Simulation summary

r2SCAN on HSE06 geometries predicts that C on B's site next to O on N's site in BN [F-43m] (charge +1, spin 1/2, about C3v symmetry, nucleus: B with 4 N at 1.54 to 1.58 Å, 2.33 Å from the atom with the most spin, mean of 3 alike) (remark: in a test radical the isotropic part was over 25% off the all-electron value) has a ¹¹B Fermi contact term A$_{iso}$ of 27.3 MHz and a ¹¹B anisotropic hyperfine constant b (A∥ = a + 2b) of 2.49 MHz.